DFT results

GGA-PBEsol gives polar Pca2₁ ZrO2 containing Y on 12.5% of cation sites together with compensating O-site vacancies on 3.12% of O sites ((111) film at 0% biaxial strain, one quasi-random Zr28Y4O62 cell) (remark: not checked against measurements; a more distorted form of the stress-free polar phase is lower) a lattice constant a of 5.265 Å, a lattice constant b of 5.095 Å and a lattice constant c of 5.147 Å. transition-state theory on optB88-vdW//r2SCAN+rVV10 gives HfI4 adsorbed on a full inhibitor layer of acetylacetone (enol) (bound by Hacac → C5H7O2* + ½ H2; 2.7 per nm²), less one molecule per cell, on clean W(110) (1.48 nm² cell) (remark: not checked against measurements; with estimated vibrations) a Arrhenius activation energy of molecular desorption (250 °C) of 2.97 eV, a log10 of the rate constant of molecular desorption in s⁻¹ (150 °C) of -16.5, a log10 of the rate constant of molecular desorption in s⁻¹ (250 °C) of -9.8 and a log10 of the rate constant of molecular desorption in s⁻¹ (350 °C) of -5.2. GGA-PBEsol gives Au on Ir(111) in pseudomorphic registry (remark: the same calculation in r2SCAN+rVV10 missed its lab check on wetting) an energy per atom to add monolayer 1 from the unstrained bulk metal (negative if it wets) of -0.30 eV, an energy per atom to add monolayer 2 from the unstrained bulk metal of 0.03 eV, an energy per atom to add monolayer 3 from the unstrained bulk metal of 0.10 eV, a change in surface energy from the first monolayer, against the bulk metal of -0.75 J/m², a binding energy per atom of the first monolayer against free atoms (positive if bound) of 4.03 eV and an energy per atom to bury the first monolayer under the substrate's top layer of 1.11 eV. optB88-vdW//rev-vdW-DF2 predicts that the reaction Al(EtCp)Cl2* → Al(EtCp)Cl* + Cl* on Al/Ni-terminated NiAl(110) (remark: the same calculation in rev-vdW-DF2 missed its lab check; the top lies below the separated reactants or products) has an activation barrier from the adsorbed reactant of 0.25 eV and an energy of the transition state relative to the gas-phase reactant of -1.61 eV. r2SCAN+rVV10//rev-vdW-DF2 predicts that the surface reaction CHCHCHCHCH* + O* ⟶ CHCHCCHCH* + OH* on the Ni(111) slab (remark: the same calculation in rev-vdW-DF2 missed its lab check) has an activation barrier from the separately adsorbed reactants of 1.03 eV. r2SCAN+rVV10 predicts that the reaction RuO2(μ-O)2* + H2 → (RuO2(μ-O)2·H2)* (with its H-H bond parted) on amorphous Si3N4 with 4.3 NH2 and 4.3 NH per nm², carrying the product of RuO4 → RuO4* (with new covalent bonds) (1.16 nm² cell) (remark: not checked against measurements; its edge-sharing tetrahedra may be unusually reactive; one patch of a glass that a learned potential made; the precursor's own reaction is doubtful; the slab has a lower form) has a reaction energy (from the separated reactants to the adsorbed products) of -2.18 eV. B3LYP-D4/C-PCM with no outer waters gives [VOCl2(H2O)3] in aqueous solution (distorted octahedral, doublet) a highest harmonic wavenumber of 3832 cm-1. r2SCAN + Boltzmann transport with a constant mean free path predicts that tetragonal Ca1 Zn11 [I41/amd, #141] (r2SCAN structure) (remark: this method missed its lab check; the mean Hall coefficient's sign depends on the scattering that is assumed; the bands' parts of the mean Hall coefficient nearly cancel, so unequal scattering could change even its sign) has an ordinary weak-field Hall coefficient at 295 K (negative if electron-like) (field along a) of 2.88 ×10⁻¹⁰ m³/C, an ordinary weak-field Hall coefficient at 295 K (negative if electron-like) (field along c) of 2.16 ×10⁻¹⁰ m³/C and an ordinary weak-field Hall coefficient at 295 K (negative if electron-like) (averaged over directions) of 2.64 ×10⁻¹⁰ m³/C. CCSD(T)//ωB97X-D3(BJ) gives the gas-phase dissociative electron attachment e⁻ + InMe2Br → InMe2⁻ + Br (remark: not checked against measurements) a thermochemical threshold energy at 0 K of 2.48 eV. scalar-relativistic PBE0 gives an isolated pair of neutral H and Zn atoms (lowest electronic state found, head-on collision, by centre-of-mass energy) (remark: not checked against measurements) a distance of closest approach (at 1000 eV) of 0.1608 Å and a distance of closest approach (at 3000 eV) of 0.0813 Å. rev-vdW-DF2 predicts that the reaction CH2NH* → CH2N* + H* on Al-terminated γ-TiAl(110) (remark: this method missed its lab check) has an activation barrier from the adsorbed reactant of 0.49 eV and an energy of the transition state relative to the gas-phase reactant of -1.15 eV. r2SCAN+rVV10 predicts that a free-standing (110) slab of polar orthorhombic (Pca21) HfO2 with 8 cation layers (polar axis c, with 1 × (O replaced by 2 Cl) on each face per 36 Å² cell) (remark: not checked against measurements) has a spacing between cation layers 1 and 2 (counted from the surface, mean of both faces) of 1.506 Å, a spacing between cation layers 2 and 3 (counted from the surface, mean of both faces) of 2.078 Å, a spacing between cation layers 3 and 4 (counted from the surface, mean of both faces) of 1.568 Å and a spacing between cation layers 4 and 5 (counted from the surface, mean of both faces) of 2.049 Å. GGA-PBEsol predicts that tetragonal (P42/nmc) Hf0.5Zr0.5O2 with uncompensated vacancies on 3.12% of the O sites (clamped to the polar phase's (111) plane at 0% biaxial strain, in its own lowest orientation, one quasi-random Hf16Zr16O62 cell) (remark: not checked against measurements) has a shortest edge of the pseudocubic cell of 5.050 Å, a middle edge of the pseudocubic cell of 5.051 Å and a longest edge of the pseudocubic cell of 5.171 Å. LAK ΔSCF on r2SCAN geometries gives a metal with a share of the trapped electrons at an O vacancy (charge 0) in a-InGaO (In:Ga = 1:5) (remark: not checked against measurements; a learned potential made the glass) a core-level In 3d binding-energy shift (relative to its element's mean in the defect-free film, mean over 4 sites where that is In) of -0.41 eV, a core-level In 3d binding-energy shift (relative to its element's mean in the defect-free film, lowest of 4 sites where that is In) of -0.71 eV, a core-level In 3d binding-energy shift (relative to its element's mean in the defect-free film, highest of 4 sites where that is In) of -0.03 eV and a scatter (1σ) of the core-level In 3d binding-energy shift (over 4 sites where that is In) of 0.28 eV. LAK + Boltzmann transport with a constant relaxation time predicts that hexagonal Lu5 Sn3 [P63/mcm, #193] (r2SCAN structure) (remark: the same calculation in r2SCAN missed its lab check on Hall coefficients for a constant mean free path; may not be converged) has an ordinary weak-field Hall coefficient at 295 K (negative if electron-like) (field along a) of -19.8 ×10⁻¹⁰ m³/C, an ordinary weak-field Hall coefficient at 295 K (negative if electron-like) (field along c) of -10.4 ×10⁻¹⁰ m³/C and an ordinary weak-field Hall coefficient at 295 K (negative if electron-like) (averaged over directions) of -16.7 ×10⁻¹⁰ m³/C. ωB97M-V/SMD//B3LYP-D4 with no outer waters predicts that the aqueous conversion of [Ce(H3SiO4)(H2O)7]²⁺ (dodecahedral, doublet, ligand bound by 1 O, protonated at O ×3) to [Ce(H3SiO4)(H2O)6]²⁺ (capped trigonal prismatic, doublet, ligand bound by 1 O, protonated at O ×3) (balanced by liquid water; ligand, in any protonation state: silicate) (remark: not checked against measurements) has a standard Gibbs energy change at 25 °C of 7.7 kJ/mol. HSE predicts that an Au_Si-H_i pair in Si (charge -1, spin 1/2, about C1 symmetry, nucleus: Si with 4 Si at 2.36 to 2.37 Å, 7.72 Å from the atom with the most spin) has a net spin on the atom (in its Voronoi cell) of 0.032 electrons, a net s spin on the atom (in its PAW sphere) of 0.003 electrons, a net p spin on the atom (in its PAW sphere) of 0.012 electrons and a net d spin on the atom (in its PAW sphere) of 0.001 electrons. scalar-relativistic r2SCAN predicts that the F + Cr system (two neutral atoms in free space) (lowest electronic state found, the interaction energy over the bare nuclei's repulsion) (remark: not checked against measurements) has a screening function (1.5 Å apart) of -0.00171. r2SCAN-D4/SMD//B3LYP-D4 gives the Al–O bond-breaking reaction between HF2⁻ and Al(OH)2(H2O)-OSi(OH)3 (aluminum silicate in the cluster approximation) under aqueous conditions (3 further explicit waters, etchant at 1 mol/L, a path on which the metal first binds the new group) (remark: this method missed its lab check; the change with temperature is unreliable; the metal has fewer neighbors than in many solids, so may react far more easily than its film; the metal may hold too few waters; ωB97M-V's barriers on metals are below measured ones; forms with a further bridge, which can be much lower, were left out) a log10 of the Eyring rate per bond in s⁻¹ (80 °C, 1 mol/L of etchant) of 5.8. In the lab, Cu (Fm-3m) shows a work function of 4.7 eV (photoelectric). LDA on rescaled PBEsol geometries gives a (465) slab of cubic Cu [Fm-3m, #225] (unreconstructed, vicinal to (111)) (remark: not checked against measurements) a work function of 5.00 eV. RPBE//rev-vdW-DF2 predicts that the reaction OH* → H* + O* on Si-terminated tetragonal MoSi2(112) precovered with 12.1 O per nm² (1.24 nm² cell) (remark: the layer has a lower arrangement that the search missed; the barrier may be too high, as the path starts above the reactants' lowest state; the surface itself rearranges; may include a further rebuilding of the surface) has an energy of the transition state less that on the clean surface, both relative to the gas of 0.00 eV. GGA-PBEsol gives Mn segregated at the Σ3 (111)[1-10] symmetric tilt grain boundary in fcc Rh (one solute atom per 0.75 nm²) (remark: the same calculation in r2SCAN missed its lab check) a segregation energy from a substitutional site in bulk Rh (negative if bound) (most stable site) of -0.06 eV. RPBE predicts that interstitial C at the coincidence interface of tetragonal MoSi2(110) with Ti-terminated TiN(111) (one solute atom per 0.71 nm², matched at 4:9 surface cells, rotated by 0.1°, TiN strained by 0.9% and 0.6%) (remark: not checked against measurements; an idealized interface, with no sites tried inside the TiN) has a segregation energy from an interstitial site in bulk MoSi2 (negative if bound) (most stable site) of -3.34 eV. PBE0-D3(BJ) on r2SCAN+rVV10 geometries gives the reaction B-O + HF → B-F + H-O of one molecule with one B-O bond in B/P co-doped amorphous silica (3 B and 2 P per 14 Si, Si28B6P4O75 supercell) (at one 1.37 Å bond picked for a low transition state, with the attacked B bonded to 3 O, and the leaving O to 1 B and 1 Si at an angle of 127° to the bond) (remark: not checked against measurements; the glass is a bond-switching model) an energy of the molecule beside the bond before it reacts (relative to the free gas and the empty glass) of -0.37 eV. PBEsol ΔSCF on r2SCAN+rVV10 geometries gives a surface Pt atom (bonded to 9 Pt, and to Ru of the adsorbate; 0.1 Å above the adsorbate-free surface's top heavy atom; one of 2 alike) beside the adsorbed product of the step RuCp2 → Ru(C5H5)* + C5H5* on bare Pt(111) (coverage 0.94 per nm²) (remark: its lab check passed, but had no case like this; the program warned about the relaxation's electronic state; the product may have lower forms) a core-level Pt 4f7/2 binding energy (from the Fermi level, calibrated to one measured line) of 70.72 eV and a core-level Pt 4f7/2 binding-energy shift (relative to the substrate's own line) of -0.35 eV. ωB97X-D3(BJ) gives the product adduct in the gas-phase ligand-exchange reaction of MoCl4 with AlH(CH3)2 to give MoHCl3 and Al(CH3)2Cl (triplet) a Al-Cl distance (bond that the reaction forms) of 2.25 Å and a Al-Cl Mayer bond order (bond that the reaction forms) of 0.67. r2SCAN ΔSCF on r2SCAN+rVV10 geometries predicts that a C atom (in C2H5N; bonded to 2 H and N, and to 3 Mo of the surface) of the adsorbed product of the step NMe2* → MeN=CH2* + H* (earlier: NMe2 is adsorbed alone) on clean Mo(110) (coverage 0.89 per nm²) (remark: not checked against measurements; the product may have lower forms) has a core-level C 1s binding-energy shift (relative to C bonded to 3 H and N in gaseous HNMe2, after adding the adsorbate-free surface's work function) of -1.87 eV, an initial-state part of the C 1s shift (relative to C bonded to 3 H and N in gaseous HNMe2, after adding the adsorbate-free surface's work function) of 2.02 eV and a final-state (screening) part of the C 1s shift (relative to C bonded to 3 H and N in gaseous HNMe2, after adding the adsorbate-free surface's work function) of -3.89 eV. PBEsol on HSE06 geometries gives a v_O-v_O pair in tetragonal Hf1 O4 Si1 [I41/amd, #141] (charge +1, spin 1/2, about C2v symmetry, nucleus: Si with 4 O at 1.62 to 1.65 Å, 5.43 Å from the atom with the most spin, mean of 2 alike) (remark: the isotropic part lacks core polarization) an isotropic ²⁹Si hyperfine coupling a of -13.4 MHz and an axial ²⁹Si hyperfine coupling b (A∥ = a + 2b) of -0.47 MHz. HSE06 ΔSCF on r2SCAN+rVV10 geometries predicts that a surface Ge atom (bonded to 3 Ge, and to S of the adsorbate; 0.6 Å below the adsorbate-free surface's top heavy atom) beside intact adsorbed EtSH on bare Ge(100) in the p(2×2) buckled-dimer reconstruction (coverage 0.78 per nm²) (remark: its lab check passed, but had no case like this; a 3p hole stands in for the 3d one) has a core-level Ge 3d5/2 binding energy (from the vacuum level of the adsorbate-free surface, calibrated to one measured line) of 34.18 eV and a core-level Ge 3d5/2 binding-energy shift (relative to the substrate's own line) of 0.36 eV. r2SCAN + T-matrix and Boltzmann transport gives Li_Ga in rhombohedral Ga1 In1 O4 Zn1 [R3m, #160] (ordered model, charge -2, no free-carrier scattering, 1e20 defects/cm³, averaged over directions) (remark: this method missed its lab check on dopants that give free carriers; the defect's scattering is probably a little low; the real, disordered material conducts heat much less well; probably a little high, from the phonon mesh) a reduction of the lattice thermal conductivity at 300 K of 15 % and an added thermal resistivity at 300 K of 7.1 m K/kW. rev-vdW-DF2 predicts that the bond scission of adsorbed Ti(CH3)Cl that gives TiCl* and CH3* on the Al-terminated (110) surface of Al3Ti (remark: this method puts whole depositions too far uphill) has a reaction energy (each species adsorbed separately) of 0.56 eV. scalar-relativistic r2SCAN gives the Ca + Rh system (two neutral atoms in free space) (lowest electronic state found, positive if the Rh end is positive) a dipole moment (1.2 Å apart) of -3.38 D, a dipole moment (1.3 Å apart) of -4.16 D, a dipole moment (1.4 Å apart) of -4.65 D, a dipole moment (1.5 Å apart) of -4.81 D, a dipole moment (1.6 Å apart) of -4.64 D and a dipole moment (1.8 Å apart) of -4.00 D.